Calculated properties

When thermal ALD of Rh on Rh(111) from RhH(PF3)4, then N2O (doses: 10 Pa for 2 s then 100 Pa for 10 s, with 5 s purges) is calculated with a mean-field microkinetic model on optB88-vdW//rev-vdW-DF2 (worse than guessing on published processes) (remark: this model missed its lab check; no growth of Rh, with solid RhO2 favoured; that may be false, as this functional puts deposition too far uphill; the precursor alone deposits more if its residues can form a compound), the net per-cycle Rh growth at 300 °C is 0.028 atoms/nm² and the net per-cycle Rh growth at 400 °C is 0.027 atoms/nm².

We ran r2SCAN+rVV10 on Tb-doped polar orthorhombic HfO$_2$ (Pca2₁) with Tb on 6.25% of cation sites and charge-compensating vacancies on 1.56% of O sites (at zero stress, single quasirandom Hf$_{30}$Tb$_2$O$_{63}$ supercell without domain walls, tensor axes: 1 long axis, 3 along P (P = 0 in fluorite)) (remark: not checked against measurements) and found that its stiffness matrix element C11 is 386 GPa, its stiffness matrix element C22 is 394 GPa, its stiffness matrix element C33 is 388 GPa, its stiffness matrix element C23 is 129 GPa, its stiffness matrix element C13 is 118 GPa and its stiffness matrix element C12 is 152 GPa.

When substitutional Ga on an Hf site near the amorphous HfO$_2$/amorphous In$_3$GaZn$_2$O$_8$ interface (5.8 Å deep in the a-HfO$_2$ layer measured from interface 1, bonded to 6 O) is calculated with HISS (remark: one site in one model; a metastable level in HSE06; the same calculation in HSE06 missed its lab check), the defect level (0/-1) above E$_V$ of a-In$_3$GaZn$_2$O$_8$ is 0.72 eV.

We ran HSE06-D3(BJ)//r2SCAN+rVV10 on the reaction O-AlMe(OiPr)* + O3 → O-Al(OiPr)(OOOMe)* (oxidant's insertion; following O-H* + AlMe2(OiPr) → O-AlMe(OiPr)* + CH4; the grafted Al is bonded to one O and one OH of the surface) on hydroxyl-terminated α-Al$_2$O$_3$(0001), 15.3 bridging OH per nm² (lateral cell area of 1.37 nm²) (remark: not checked against measurements; a barrierless path may exist; a higher saddle may lie on the way; a lower path may exist; one determinant describes ozone poorly; the saddle covers only a later part of the step; the saddle covers only part of the step; the saddle may be that of another motion) and found that its reverse activation barrier E$_a$(rev) is 2.39 eV.

When a free-standing 0.73 nm thick (110) film of Ta2Si (space group I4/mcm) (7 atomic layers, both faces Ta-terminated and cut 0.75 Å above the next Si layer, 300 K, current along [1-1-1]) is calculated with PBEsol + non-self-consistent spin-orbit coupling on rescaled r2SCAN geometries (remark: not checked against measurements), the ballistic electrical conductance per unit transverse length is 4.43 G₀/nm, the ballistic conductance per unit area is 0.475 ×10¹⁵ S/m², the ballistic conductance per area normalized to the bulk value is 1.61 and the conductivity relative to bulk at the same constant relaxation time is 1.58.

We ran B3LYP-D4/C-PCM on the second transition state in the aqueous cleavage of the Si-Si bond of SiF3-SiH3 (a cluster model of silicon) by OH⁻ with N(CH3)4⁺ (3 further explicit waters, etchant at 1 mol/L, its parts already together, associative path; at this point: Si-Si breaks) and found that its distance between the central Si and the leaving Si is 3.326 angstrom and its magnitude of the imaginary wavenumber is 116 cm-1.

We ran DD-RSH-CAM on a $\mathrm{H_{i}}$ center in cubic Al$_8$SbAs$_7$ (space group F$\bar{4}$3m, No. 216) (alloy with ordered site occupancies) and found that its closest hydrogen–arsenic distance, charge state +1 is 1.57 angstrom and its closest hydrogen–aluminum distance, charge state -1 is 1.88 angstrom.

When a $\mathrm{Ru_{Ge}}$ center in rutile GeO$_2$ (net magnetization 2 μB (q = 0), 1 μB (q = -1)) is calculated with r²SCAN (remark: such barriers missed their lab check, and real ones can be far lower), the classical activation energy for electron capture at charge 0, from the CC diagram is 0.07 eV, the Marcus barrier for electron capture in charge state 0 is 0.07 eV, the classical hole capture barrier at charge -1 from the configuration coordinate diagram is 0.93 eV and the Marcus barrier for valence-band hole capture by the -1 charge state is 0.93 eV.

We ran HISS on the Si_C defect near the SiO$_2$/4H-SiC interface, polar-face model 3 (5.8 Å inside 4H-SiC from interface 2, where its C face (000$\bar{1}$) meets SiO$_2$, site bonded to 4 Si) (remark: one site in one model; the same calculation in HSE06 missed its lab check) and found that its thermodynamic transition level ε(+1/0) relative to the 4H-SiC valence band maximum is 0.47 eV.

When an ordered monolayer of the phosphonic acid C2H7O3P (R-PO(OH)2 → RPO3H* + H*, R = ethyl, H* on a surface anion) on rutile TiO$_2$, clean (110) surface (Γ = 5.23 molecules nm⁻², 2/cell) is calculated with BEEF-vdW on rev-vdW-DF2 geometries (remark: not checked against measurements; sensitive to the slab's thickness; not every molecule is bonded to the surface; a proton has passed between the heads, so the equation gives their average form), the energy change per molecule on reaction of the gas with the uncoated surface (negative if energy is released) is -1.33 eV.

When NbBr$_5$* dissociation into NbBr$_4$* and Br* on Si-terminated NbSi$_2$(10$\bar{1}$2) with 9.8 preadsorbed H atoms per nm² (lateral cell area: 1.53 nm²) is calculated with harmonic transition-state theory on optB88-vdW//rev-vdW-DF2 (remark: the same calculation in rev-vdW-DF2 missed its lab check on clean surfaces' barriers; the surface itself rearranges; the layer rearranges into a higher form than its reference, and a lower one may exist; may be too fast, as any rise to the separated fragments isn't counted), the decadic logarithm of the reactive sticking coefficient at 300 °C in the absence of blocking by the layer is 0.0.

When a free-standing (101) slab of tetragonal (P42/nmc) Hf$_{0.5}$Zr$_{0.5}$O$_2$ with 6 cation layers (indexed on a 3.6 × 3.6 × 5.2 Å cell, Hf and Zr in alternate planes, bare, doped with 1 La for Hf and 1 F for O per 45 Å² cell, dopants in the second cation layer) is calculated with PBEsol on r2SCAN+rVV10 geometries (remark: not checked against measurements; includes a move of the F to the surface), the energy of solution of La from hexagonal La$_2$O$_3$ and HF, releasing monoclinic HfO$_2$ and H$_2$O is -1.092 eV per La and the doping-induced change in the vacuum level difference (dopant-side surface minus opposite surface) is -0.15 eV.

We ran r²SCAN on an In atom (bonded to 5 O; 3.91 Å from the defect) at an O vacancy with one H 2.8 Å away (charge -1; as H on metal; the missing O was bonded to 3 In; the metals nearest to the vacant site are In at 1.5 Å, In at 1.9 Å, In at 2.3 Å, In at 2.8 Å and In at 3.4 Å) in amorphous indium zinc oxide with an atomic In:Zn ratio of 5:1 (remark: not checked against measurements; a learned potential made the glass; metals trap two of the electrons, and in HSE06 such forms are almost never as stable as charge +1; without the cell's charged background, about 0.2 eV higher per unit of positive charge; with the core hole its sign may differ) and found that its initial-state ΔBE(In 1s) vs. the In mean in the defect-free film is 0.13 eV and its initial-state In 1s core-level binding energy shift relative to the same atom in the defect-free structure is 0.13 eV.

We ran TASK on interstitial H near the interface of Al2O3 on Al0.25Ga0.75N(0001) (5.0 Å into the Al0.25Ga0.75N from interface 2, the N face, (000-1), of Al0.25Ga0.75N against Al2O3, bonded to 1 N at charge +1, bonded to 1 Al + 2 Ga at charge -1) (remark: one site in one model; the same calculation in HSE06 missed its lab check) and found that its effective Hubbard correlation energy U of the defect at charge 0 is -1.99 eV.

When $\mathrm{B_{Ga}}$–$\mathrm{Zn_{Ga}}$ in wurtzite GaN (space group P6$_3$mc, No. 186) (charge 0, spin 1/2, about C1 symmetry, nucleus: N with 4 Ga at 1.94 to 1.96 Å, 2.98 Å from the atom with the most spin) is calculated with r2SCAN on HSE06 geometries (remark: in a test radical the isotropic part was over 25% off the all-electron value), the ¹⁴N isotropic hyperfine coupling constant is 6.03 MHz and the ¹⁴N anisotropic hyperfine constant b (A∥ = a + 2b) is 2.94 MHz.

We ran HSE06 + transition-state theory with a kT/h prefactor on a regular Si-O bond near the SiO$_2$/Si(001) interface (0.7 Å into the amorphous SiO2 from interface 1, total charge 0, reaction: among the atoms of Si-O + HF, a step that breaks F-H and forms Si-F and O-H) (remark: one path at one site in one model; a more direct path may be much lower; not checked against measurements) and found that its zero-point-corrected log10 of the reverse reaction rate in s⁻¹ at 125 °C is 9.7 and its zero-point-corrected log10 of the reverse reaction rate in s⁻¹ at 400 °C is 11.2.

When a $\mathrm{Os_{Zr}}$ center in hexagonal Zr (space group P6$_3$/mmc, No. 194) is calculated with r²SCAN (remark: not checked against measurements), the E$_{sol}$(Os) vs. bulk Os is 0.33 eV.

We ran r²SCAN on the Cr-doped (11$\bar{2}$1)[1$\bar{1}$00] symmetric tilt GB in hcp Ru (solute swapped for a Ru atom 1.9 Å from the plane of the boundary, one per 0.84 nm² of boundary area) (remark: this method missed its lab check) and found that its energy change on moving the solute from a substitutional site in bulk Ru to the segregation site is -0.12 eV.

When an adatom of Si on free-standing monolayer 1T-SnS2 is calculated with HSE (remark: the same atoms are lower as another defect; such sites, shapes and spins missed their lab check), the total spin magnetization for charge state +2 is 0.0 μB, the nearest-neighbor distance of the Si atom (to S) in the +2 charge state is 2.35 angstrom, the perpendicular height of the Si atom above the sheet's outermost atomic plane for q = +2 is 1.42 angstrom, the Bader charge of the Si atom in charge state +2 is 1.30 e, the total spin magnetization for charge state +1 is 1 μB and the nearest-neighbor distance of the Si atom (to S) in the +1 charge state is 2.28 angstrom.

We ran HSE on a Si dangling bond (backed by three O) with added F near the interface of SiO2 on Si0.5Ge0.5(001) strained to Si (3.2 Å into the amorphous SiO2 from interface 2) (remark: one site in one model; the site was built around H, so may be tight; a lower structure may be missing; not checked against measurements) and found that its binding energy of F relative to a free F atom (positive if bound), charge state 0 before and after binding is 6.95 eV, its binding energy relative to an isolated F atom (positive if bound) with the Fermi level at the valence band maximum of Si$_{0.5}$Ge$_{0.5}$ is 6.95 eV, its binding energy relative to an isolated F atom with the Fermi level at midgap of Si$_{0.5}$Ge$_{0.5}$ (positive = bound) is 6.95 eV and its binding energy with respect to free atomic fluorine for a Fermi level at the Si$_{0.5}$Ge$_{0.5}$ conduction-band edge (positive means favourable) is 6.95 eV.

We ran r2SCAN on HSE06 geometries on Nb on Zr's site next to a vacancy of O in monoclinic ZrO2 (space group P21/c) (charge -2, spin 1/2, on the O site with 4 Zr at a mean 2.21 Å, about C1 symmetry, nucleus: Zr with 6 O at 2.08 to 2.26 Å, 3.2 Å from the atom with the most spin) (remark: not checked against measurements) and found that its quadrupolar coupling constant of ⁹¹Zr is -30.0 MHz.

We ran optB86b-vdW on r2SCAN geometries on a $\mathrm{Ca_{Ni}}$ center in orthorhombic NiSi (space group Pnma, No. 62) (remark: not checked against measurements) and found that its heat of solution of calcium (references: bulk Ca and bulk Ni) is 3.98 eV.

We ran PBEsol (partly with r2SCAN force constants) + T-matrix on a $\mathrm{Se_{C}}$ center in 3C-SiC (space group F$\bar{4}$3m, No. 216) (q = +1, spin S = 1/2) (remark: not checked against measurements; the defect's scattering is probably a little low; a charged defect's resonance can depend on the cell's size; leaves out scattering by the defect's spin or reorientation) and found that its minimum resonant phonon-scattering frequency, sharp or broad, from the phase shifts δ(ω) is 4.9 THz.

When a C atom (bonded to 3 H and Zn, and to Ti of the surface; one of 2 alike) of intact adsorbed ZnMe2 on bare C54-TiSi2(001) (coverage 0.64 per nm²) is calculated with RPBE ΔSCF on r2SCAN+rVV10 geometries (remark: not checked against measurements; the thin slab distorts; the surface is metastable, as it has a lower form), the ΔBE(C 1s) + Φ(adsorbate-free surface), relative to C coordinated to 3 H and one Zn in gaseous ZnMe2 is -1.92 eV.